## H_i in amorphous InGaZnO4 with a low mass density of 4.75 g/cm³, averaged across sites
HSE06 + transition-state theory with r²SCAN prefactors results
remark: a learned potential made the glass; not checked against measurements; in r2SCAN it would probably ionise first at some sites; a larger cell would probably lower r2SCAN's barrier at some sites
log10 of the hop rate (s⁻¹) for the lowest-barrier jump of metal-bound H to form a hydroxyl, charge state -1, 100 °C: -1.3
log10 of the hop rate (s⁻¹) for the lowest-barrier jump of metal-bound H to form a hydroxyl, charge state -1, 250 °C: 2.9
log10 of the hop rate (s⁻¹) for the lowest-barrier jump of metal-bound H to form a hydroxyl, charge state -1, 400 °C: 5.3